First-principles data

We ran r2SCAN+rVV10 on tetrakis(dimethylamido)hafnium adsorbed on a full inhibitor layer of acetic acid (bound by AcOH → C2H3O2* + ½ H2; 6.7 per nm²), less one molecule per cell, on bare Cu(111) (1.48 nm² cell) and found that its shortest distance from the molecule's H to an inhibitor's O is 2.33 Å, its height of the precursor's Hf above the undisturbed layer's top heavy atom is 2.4 Å and its net Bader charge of the adsorbed molecule is 0.02 e.

When a surface O atom (bonded to Ga and In, and to In of the adsorbate; 0.8 Å below the adsorbate-free surface's top heavy atom; one of 2 alike) beside reacted InEt3 (split into C4H10In (on O) and C2H5 (on In)) on pristine surface of amorphous InGaZnO4 (coverage 0.86 per nm²) is calculated with r2SCAN ΔSCF on r2SCAN+rVV10 geometries (remark: its lab check passed, but had no case like this; one small patch, and a learned potential made the glass; other products may be lower), the core-level O 1s binding energy (from the vacuum level of the adsorbate-free surface, calibrated to one measured line) is 536.00 eV, the core-level O 1s binding-energy shift (relative to the substrate's own line) is -0.04 eV, the initial-state part of the O 1s shift (relative to the substrate's own line) is -0.11 eV and the final-state (screening) part of the O 1s shift (relative to the substrate's own line) is 0.07 eV.

When dissolved Ge in CuAl2 in I4/mcm (rich limits set by the pure elements or spontaneous vacancies, ignoring other compounds) is calculated with RPBE on r2SCAN geometries (remark: the same calculation in r2SCAN missed its lab check), the equilibrium activation energy of diffusion by Al vacancies, from its most stable site (Cu-rich) is 1.57 eV and the equilibrium activation energy of diffusion by Al vacancies, from its most stable site (Al-rich) is 1.80 eV.

We ran r2SCAN on an In atom (neighbours O at 2.02, 2.05, 2.23, 2.29, 2.33 and 2.60 Å; nearest metal Ga at 3.24 Å; 2.66 Å from the defect) at interstitial H (charge +1; as a hydroxyl; nearest metals Ga at 2.5 Å, In at 2.7 Å, Zn at 2.7 Å, In at 2.9 Å and Ga at 2.9 Å) in amorphous indium gallium zinc oxide with an atomic ratio of In:Ga:Zn = 1:2:1 (remark: not checked against measurements; a learned potential made the glass; without the cell's charged background, about 0.2 eV higher per unit of positive charge; with the core hole its sign may differ) and found that its initial-state In 1s binding-energy shift (relative to its element's mean in the defect-free film) is 0.33 eV and its initial-state In 1s binding-energy shift (relative to the same atom without the defect) is 0.31 eV.

We ran r2SCAN+rVV10 on aniline adsorbed on Ge(100)-(2×1), with one Cl on each dimer atom (coverage 0.78 per nm², intact) and found that its shortest bond from adsorbate N to surface Ge is 2.15 Å, its shortest hydrogen bond (N-H···Cl, from the adsorbate's H to the acceptor) is 2.41 Å, its largest change in C-N bond length on adsorption is 0.055 Å, its largest change in N-H bond length on adsorption is 0.017 Å and its largest change in C-C bond length on adsorption is -0.010 Å.

We ran HSE06 on interstitial O near the interface of amorphous SiO2 on amorphous InGaZnO4 (model 2) (1.1 Å into the amorphous InGaZnO4 from interface 2, bonded to 2 In + 1 Zn at charge +2, bonded to 2 In + 1 Zn at charge -2) (remark: one site in one model; a metastable level; not converged with the cell's size; this method missed its lab check) and found that its transition level above valence band of amorphous InGaZnO4 (-1/-2) is 1.48 eV, its transition level below conduction band of amorphous InGaZnO4 (-1/-2) is 1.15 eV, its transition level above valence band of amorphous SiO2 (-1/-2) is 2.21 eV and its transition level below conduction band of amorphous SiO2 (-1/-2) is 5.26 eV.

We ran r2SCAN+rVV10 on bismuth-doped ZrO2 in the polar Pca2_1 phase, Bi on 12.5% of cation sites with compensating V_O on 3.12% of O sites (stress-free, one quasi-random Zr28Bi4O62 cell) (remark: not checked against measurements) and found that its mean optical permittivity is 5.21.

We ran HISS on Pt on the Ga site in CuAu-I ordered GaInAs2 in P-4m2 (net spin 0 μB at charge +1 and 1 μB at charge 0) (remark: the spin is unsure; such values missed their lab check) and found that its relaxation energy (charge +1, from the geometry of charge 0) is 0.09 eV, its Huang Rhys factor (charge +1, from the geometry of charge 0) is 6.1, its effective phonon energy (charge +1, along the +1/0 configuration coordinate) is 13 meV, its relaxation energy (charge 0, from the geometry of charge +1) is 0.10 eV, its Huang Rhys factor (charge 0, from the geometry of charge +1) is 6.5 and its effective phonon energy (charge 0, along the +1/0 configuration coordinate) is 14 meV.

We ran optB88-vdW//rev-vdW-DF2 on the reaction Ni(dmap)* → Ni(CH3N(CH3)CH2C(CH3)O)* + H* on Ni(111) (dmap: 1-dimethylamino-2-propoxide) (remark: the same calculation in rev-vdW-DF2 missed its lab check) and found that its activation barrier from the adsorbed reactant is 0.95 eV.

When the reaction O-Mg(C5H5)* + H2O → O-Mg(OH)* + CpH (co-reactant's ligand exchange; following O-H* + MgCp2 → O-Mg(C5H5)* + CpH; the grafted Mg is bonded to one O and one OH of the surface) on α-cristobalite SiO2(101) with 4.9 single silanols per nm² (1.63 nm² cell) is calculated with transition-state theory on ωB97M-V//r2SCAN+rVV10 with a CCSD(T) cluster correction (remark: r2SCAN+rVV10 missed its lab check on barriers; the products lie above the transition state), the log10 of the rate of crossing the barrier in s⁻¹ (from the gas at 1 Torr, per free site, 200 °C) is 3.6, the log10 of the rate of crossing the barrier in s⁻¹ (from the gas at 1 Torr, per free site, 300 °C) is 3.3, the log10 of the rate of crossing the barrier in s⁻¹ (from the gas at 1 Torr, per free site, 400 °C) is 3.1, the log10 of the rate constant of crossing the barrier in s⁻¹ (from the adsorbed state, 100 °C) is 2.9, the log10 of the rate constant of crossing the barrier in s⁻¹ (from the adsorbed state, 200 °C) is 5.0 and the log10 of the rate constant of crossing the barrier in s⁻¹ (from the adsorbed state, 300 °C) is 6.4.

We ran RPBE//rev-vdW-DF2 on the reaction Al(CH3)3* → Al(CH3)2* + CH3* on Al/Ni-terminated NiAl(110) precovered with 4.3 CO per nm² (0.94 nm² cell) and found that its energy of the transition state relative to the gas-phase reactant is 0.60 eV and its energy of the transition state less that on the clean surface, both relative to the gas is 0.36 eV.

When the He + Fe system (two neutral atoms in free space) (lowest electronic state found, head-on collision, by centre-of-mass energy) is calculated with scalar-relativistic LDA (remark: not checked against measurements), the distance of closest approach (at 1 eV) is 1.460 Å, the distance of closest approach (at 3 eV) is 1.178 Å, the distance of closest approach (at 10 eV) is 0.957 Å, the distance of closest approach (at 30 eV) is 0.752 Å, the distance of closest approach (at 100 eV) is 0.529 Å and the distance of closest approach (at 300 eV) is 0.3625 Å.

When the gas-phase dissociation SnMe3(OSiH3)⁺ → SnMe3⁺ + SiH3O is calculated with ωB97M-V//ωB97X-D3(BJ) (remark: not checked against measurements), the dissociation energy at 0 K is 1.71 eV.

When the reaction MoCl* → Mo* + Cl* on Mo(110) precovered with 23.2 B per nm² (1.12 nm² cell) is calculated with rev-vdW-DF2 (remark: this method missed its lab check on clean surfaces' barriers), the activation barrier from the adsorbed reactant is 1.87 eV, the reverse activation barrier from the separately adsorbed products is 0.48 eV and the energy of the transition state less that on the clean surface, both relative to the gas is -0.48 eV.

When vacancy-mediated Co diffusion in scandium trialuminide in Pm-3m (on Al's site, paired with a vacancy of Al) is calculated with optB86b-vdW on r2SCAN geometries, the magnetic moment of Co (at the transition state) is 0.35 μB.

When a Ga atom (bonded to 4 O; 3.12 Å from the defect) at interstitial H (charge +1; as a hydroxyl; nearest metals Ga at 2.4 Å, Zn at 2.6 Å, In at 2.6 Å, Ga at 3.1 Å and Ga at 3.5 Å) in amorphous In-Ga-Zn oxide (In:Ga:Zn = 1:1:4) is calculated with r2SCAN (remark: not checked against measurements; a learned potential made the glass; without the cell's charged background, about 0.2 eV higher per unit of positive charge; with the core hole its sign may differ), the initial-state Ga 1s binding-energy shift (relative to its element's mean in the defect-free film) is -0.40 eV and the initial-state Ga 1s binding-energy shift (relative to the same atom without the defect) is 0.12 eV.

When SiBr2 adsorbed on Si-terminated TiSi(210) (axes b < c < a) is calculated with detailed balance with unit sticking on rev-vdW-DF2 (remark: this method missed its lab check on binding energies), the log10 of the desorption rate constant in s⁻¹ (200 °C) is -10.9, the log10 of the desorption rate constant in s⁻¹ (300 °C) is -6.1 and the log10 of the desorption rate constant in s⁻¹ (400 °C) is -2.7.

When wz-GaN with a cation-site Lu concentration of 33.3% ((0001) film at -1% biaxial strain, one quasi-random Ga32Lu16N48 cell) is calculated with LDA (remark: not checked against measurements), the lattice constant a is 3.294 Å and the lattice constant c is 5.273 Å.

We ran HSE06 on the complex formed by the N vacancy and Mg on the Si site in β-trisilicon tetranitride (charge 0, spin 1/2, on the N site with 3 Si at a mean 1.73 Å, about Cs symmetry, nucleus: N with 3 Si at 1.69 to 1.76 Å, 3.76 Å from the atom with the most spin, mean of 2 alike) (remark: this charge is never the stable one) and found that its isotropic ¹⁴N hyperfine coupling a is 5.93 MHz, its axial ¹⁴N hyperfine coupling b (A∥ = a + 2b) is 1.69 MHz, its quadrupole coupling eQVzz/h of ¹⁴N is -2.22 MHz, its field-gradient asymmetry η is 0.23, its net spin on the atom (in its Voronoi cell) is 0.032 electrons and its net s spin on the atom (in its PAW sphere) is 0.002 electrons.

We ran PBEsol on an extra O atom at an interstitial site in a stack of amorphous ZrO2 between TiN(001) electrodes (1.9 Å from the electrode's outer plane at interface 1, 8.6×10¹³ per cm²) (remark: one site in one model; includes another atom's leaving its site; includes a wider rearrangement of the stack; the oxide holds a little charge at the Fermi level; only its sign was checked against measurements) and found that its shift of the electron barrier (positive if the effective work function rises) is 0.10 eV.

When GaAs:Si (F-43m, N_Si = 3.4×10²⁰ cm⁻³, 1.56% of Ga sites) (periodic array of neutral dopants, at the undoped r2SCAN lattice, no spin-orbit coupling) is calculated with TASK on r2SCAN geometries (remark: the same calculation in HSE06 missed its lab check; the sampled k-points may miss some valleys), the rise of the absorption edge (undoped host with as many electrons in jellium) is 0.584 eV, the optical effective mass (undoped host with as many electrons in jellium) is 0.188 m_e and the unscreened plasma energy (undoped host with as many electrons in jellium) is 1.59 eV.

We ran LC-ωPBE-D3(BJ)/SMD//B3LYP-D4 on the aqueous cleavage of the Si-O bond of Si(OH)3-OSi(OH)3 (a cluster model of SiO2) by water (helped by acetic acid) (3 further explicit waters, etchant at 1 mol/L, associative path) (remark: this method missed its lab check; in ωB97M-V/SMD it lies below a neighboring minimum, so is no barrier from that side) and found that its Gibbs energy of the third transition state relative to the separated reactants (Si-O breaks, 25 °C) is 72.9 kJ/mol.

We ran r2SCAN on an O atom (bonded to 4 In; 2.53 Å from the defect) at interstitial H (charge -1; as a hydroxyl; nearest metals In at 2.6 Å, In at 2.7 Å, In at 2.7 Å, In at 3.2 Å and In at 3.2 Å) in amorphous-phase In2O3 (remark: such values missed their lab check; a learned potential made the glass; it may ionize in a larger cell; metals trap two of the electrons, and in HSE06 such forms are almost never as stable as charge +1; includes a lasting rearrangement of the glass) and found that its quadrupole coupling C_Q of ¹⁷O is 2.97 MHz and its field-gradient asymmetry η is 0.71.

We ran ωB97M-V/SMD//B3LYP-D4 on HF-induced rupture of the Si–Si bond in the model silicon cluster Si(SiH3)2(OH)-SiH3 in water with HCl present (3 further explicit waters, etchant at 1 mol/L, its parts already together, associative path) (remark: this method missed its lab check) and found that its Gibbs energy of the reactant complex relative to the separated reactants (25 °C) is 15.2 kJ/mol, its Gibbs energy of the first transition state relative to the separated reactants (Si-F forms and 2 H transfers, 25 °C) is 73.4 kJ/mol, its Gibbs energy of the intermediate relative to the separated reactants (adduct, 25 °C) is 68.7 kJ/mol, its Gibbs energy of the second transition state relative to the separated reactants (Si-Si breaks and 2 H transfers, 25 °C) is 117.0 kJ/mol and its Gibbs energy of the product complex relative to the separated reactants (25 °C) is -91.5 kJ/mol.

We ran HSE06 on a vacancy of Se in free-standing monolayer 1T-SnSe2 (remark: not checked against measurements) and found that its formation energy when neutral (from solid Se) is 1.42 eV, its formation energy when neutral (Sn-rich) is 0.81 eV and its formation energy when neutral (Se-rich) is 1.42 eV.

When tin substituting for boron next to an adsorbed hydrogen atom in suspended monolayer h-BN is calculated with HSE06 (remark: such sites, shapes and spins missed their lab check), the Bader charge of the Sn atom (charge -1) is 0.57 e, the distance from the H atom to its nearest neighbour, N (charge -1) is 1.01 Å and the Bader charge of the H atom (charge -1) is 0.45 e.

We ran HSE06 on r2SCAN+rVV10 geometries on a vacuum-separated Hf0.5Zr0.5O2 (011) slab containing 3 cation layers and constructed from the monoclinic structure (space group P21/c) (Hf and Zr in alternate planes, bare) (remark: this method missed its lab check; the k-mesh can miss a band edge) and found that its ionisation energy (from the bulk band edge, face with the higher vacuum level) is 7.91 eV and its ionisation energy (from the bulk band edge, face with the lower vacuum level) is 7.11 eV.

We ran B2GP-PLYP-D3(BJ)//ωB97X-D3(BJ) on the gas-phase ion-pair formation e⁻ + TaF4(SMe) → TaF3(SMe)⁺ + F⁻ + e⁻ (remark: not checked against measurements) and found that its thermochemical threshold energy at 0 K is 9.52 eV.

We ran HSE06-D3(BJ)//r2SCAN+rVV10 on the reaction SiCl4 → SiCl3* + Cl* on pristine Si0.5Ge0.5(100) with tilted dimers in a p(2×2) arrangement (1.22 nm² cell) (remark: not checked against measurements; one random arrangement of the alloy) and found that its reaction energy (from the separated reactants to the adsorbed products) is -2.19 eV.

When the homogeneous gas reaction in which TiF4 and AlCl3 swap ligands to yield TiClF3 and AlCl2F is calculated with PW6B95-D3(BJ)//ωB97X-D3(BJ) (remark: not checked against measurements), the reaction enthalpy at 298 K is 2.0 kJ/mol.

When Mg-doped monoclinic HfO2 (P21/c) with Mg on 3.12% of cation sites and charge-compensating vacancies on 1.56% of O sites (clamped to the polar phase's (111) plane at +3% biaxial strain, in its own lowest orientation, one quasi-random Hf31MgO63 cell) is calculated with r2SCAN+rVV10, the mean Bader charge of Mg is 1.77 e, the mean Bader charge of Hf is 2.72 e and the mean Bader charge of O is -1.37 e.

When a vacancy of O at the 180° domain wall on (11-20) in wurtzite ZnO (the armchair inversion boundary, charge +2, one defect per 116 Å² of wall, wall moving held flat) is calculated with LDA on r2SCAN+rVV10 geometries (remark: not checked against measurements), the barrier for the same area of wall without the defect is 1.039 eV.